Calculated properties

Within MGGAC, the (101) surface of Ca1 Ni4 Si2 in No. 140 (7.6 Å slab) is found to have a theoretical VBM–CBM gap of 0.00 eV.